Computed values

HSE06 ΔSCF on r2SCAN+rVV10 geometries gives a C atom (in a molecule with no bond to the surface; bonded to 3 H and N; one of 3 alike) of intact adsorbed NMe3 on amorphous SiO2 with 4.1 OH per nm² (coverage 0.69 per nm²) (remark: its lab check passed, but had no case like this; one small patch, and a learned potential made the glass; the surface is metastable, as it has a lower form; at best metastable, as a reacted form is lower) a C 1s BE (vs. E_vac of the adsorbate-free surface, one-point calibration to experiment) of 291.87 eV.

r2SCAN ΔSCF on r2SCAN+rVV10 geometries gives a C atom (in C5O5W; bonded to O and W, and to Ru of the surface) of reacted W(CO)6 (split into C5O5W (on Ru) and CO (on Ru)) on Ru(0001) (clean surface) (surface concentration Γ = 0.99 nm⁻²) (remark: its lab check passed, but had no case like this; other products may be lower) a BE(C 1s) relative to the Fermi edge with single-line experimental calibration of 285.25 eV.